We ran ωB97M-V//r2SCAN+rVV10 on the reaction H* + H* → H2(g) (recombinative desorption) at two bonded surface atoms (Al-H and As-H) on otherwise clean GaAs(110) surface (A = 1.35 nm² per surface cell) (remark: not checked against measurements) and found that its reaction energy (to the separated products) is 0.36 eV, its reaction energy (to the adsorbed products, before desorption) is 0.22 eV and its desorption energy of the gaseous product is 0.15 eV.
We ran r2SCAN on r2SCAN+rVV10 geometries on the reaction Si-O + CH3OH → Si-OCH3 + H-O of one molecule with one Si-O bond in organosilicate glass (SiCOH) with CH2 as a quarter of its bridges (modelled as Si32C16O48H32) (at one 1.62 Å bond picked as typical, with the attacked Si bonded to 3 O and 1 C, and the leaving O to 2 Si at an angle of 133° to the bond) (remark: the same calculation in r2SCAN+rVV10 missed its lab check on reaction energies; the glass is a bond-switching model) and found that its reaction energy (from the free gas and the empty glass, negative if favourable) is 1.42 eV.
When loss of one H from SiH2OC(CH3)(CHC(CH3)(O))* to form SiHOC(CH3)(CHC(CH3)(O))* and H* on iridium (100) is calculated with RPBE//rev-vdW-DF2 (remark: not checked against measurements), the reaction energy (each species adsorbed separately) is -1.13 eV.
When the step ZrHF3* + H* -> ZrF3* + H2* over Al-terminated D0₂₃ ZrAl3(110) is calculated with optB88-vdW//rev-vdW-DF2 (remark: this method puts whole depositions too far uphill), the reaction energy (each species adsorbed separately) is 1.06 eV.
When the reaction of adsorbed Mo(NH2)Br3 with adsorbed H to produce adsorbed Mo(NH2)Br2 and HBr on the Mo/N-terminated (001) surface of β-Mo2N is calculated with rev-vdW-DF2 (remark: this method puts whole depositions too far uphill), the reaction energy (each species adsorbed separately) is 2.23 eV.
When decomposition of adsorbed Cu(CH3CH(CH3)NC(CH3)NC(CH3)CH3) to Cu* plus CH3CH(CH3)NC(CH3)NC(CH3)CH3* on the θ-CuAl2(101) surface terminated by Al and Cu is calculated with optB88-vdW//rev-vdW-DF2 (remark: this method puts whole depositions too far uphill), the reaction energy (each species adsorbed separately) is -0.20 eV.
When the reaction Si-OH + HBr → Si-Br + H2O of one molecule with one Si-OH bond in amorphous SiO2 network averaging 1/6 OH group per Si atom (model stoichiometry Si36O75H6) (on average for 3 bonds taken as representative) is calculated with PBE0-D3(BJ) on r2SCAN+rVV10 geometries (remark: the same calculation in r2SCAN+rVV10 missed its lab check on reaction energies; the glass is a bond-switching model; at some sites it includes a lasting rearrangement of the glass), the reaction energy (from the free gas and the empty glass, with the by-product removed to the gas, negative if favourable) is 0.42 eV.
We ran HSE06-D3(BJ)//r2SCAN+rVV10 with a ωB97M-V cluster correction on the etch step (*Ge)(*GeH)GeBr2 → the surface without it + GeBr2(g) (GeBr2 leaving; once the site has reacted with 1 HBr) on hydrogen-terminated germanium (110) with one Ge-H bond per top-layer atom (simulation cell of 1.36 nm²) (remark: not checked against measurements) and found that its reaction energy (to the adsorbed products, before desorption) is 0.10 eV.
When the etch step (*Sb)2(*SbCl)GaCl → the surface without it + GaCl(g) (GaCl leaving; once the site has reacted with 1 Cl2) on clean GaSb(110) (surface area of 1.58 nm² per cell) is calculated with HSE06-D3(BJ)//r2SCAN+rVV10 (remark: not checked against measurements; it's only for a move to another site), the reaction energy (to the adsorbed products, before desorption) is 1.07 eV.
We ran HSE06-D3(BJ)//r2SCAN+rVV10 on the reaction O-H* + AlCl3 → O-AlCl2* + HCl (first ligand exchange) on hydroxylated monoclinic HfO2(-111), with 2.3 terminal OH, 2.3 bridging OH and 2.3 H2O per nm² (1.31 nm² cell) (remark: not checked against measurements; other bonds change too) and found that its reaction energy (from the separated reactants to the separated products) is -2.20 eV, its reaction energy (from the separated reactants to the adsorbed products, before desorption) is -2.87 eV and its desorption energy of the gaseous product is 0.67 eV.
When the reaction H* + H* → H2(g) (recombinative desorption) at neighbouring atoms of two dimers in one row (Ge-H and Si-H) on H-covered Ge(001)-2×1 (2.56 nm² cell) is calculated with HSE06-D3(BJ)//r2SCAN+rVV10 (remark: not checked against measurements), the reaction energy (to the separated products) is 2.02 eV, the reaction energy (to the adsorbed products, before desorption) is 1.94 eV and the desorption energy of the gaseous product is 0.08 eV.
When the reaction Al(EtCp)Cl2* → AlCl2* + (EtCp)* on Al/Ru-terminated RuAl(110) is calculated with r2SCAN+rVV10//rev-vdW-DF2 (remark: this method puts whole depositions too far uphill; an adsorbate's ring lies on the surface, and has nearly left its metal; the slab's lower magnetic state isn't used), the reaction energy (each species adsorbed separately) is -0.03 eV.
We ran optB88-vdW//rev-vdW-DF2 on *Hf(NH3)Br3 → *Hf(NH3)Br2 + *Br on the Hf/N-terminated HfN(100) facet (remark: this method puts whole depositions too far uphill) and found that its reaction energy (each species adsorbed separately) is 0.02 eV.
We ran RPBE//rev-vdW-DF2 on the reaction N2H4* → 2 NH2* on Ru(0001) precovered with 1.3 dmpd per nm² (1.59 nm² cell, dmpd: 2,4-dimethylpentadienyl) (remark: not checked against measurements) and found that its reaction energy (each species adsorbed separately) is -1.70 eV.
We ran HSE06-D3(BJ)//r2SCAN+rVV10 with a ωB97M-V cluster correction on the reaction O-H* + O-Y(MeCp)2* → (O)2Y(MeCp)* + MeCpH (later ligand exchange; following O-H* + Y(MeCp)3 → O-Y(MeCp)2* + MeCpH; the grafted Y is bonded to one O and one OH of the surface) on amorphous SiO2 with 4.1 OH per nm² (1.45 nm² cell) (remark: not checked against measurements; one patch of a glass that a learned potential made) and found that its reaction energy (to the separated products) is 1.99 eV, its reaction energy (to the adsorbed products, before desorption) is 0.07 eV and its desorption energy of the gaseous product is 1.92 eV.
When the etch step (*Si)2(*SiCl)SnCl → the surface without it + SnCl2(g) (SnCl2 leaving, with its neighbour's Cl; Sn in place of the reacting Si atom) on Cl/Si(100)-(2×1) with Cl-Si-Si-Cl dimers (simulation cell of 1.18 nm²) is calculated with rev-vdW-DF2//r2SCAN+rVV10 (remark: not checked against measurements; for the first to leave a perfect terrace), the reaction energy (to the adsorbed products, before desorption) is 3.21 eV.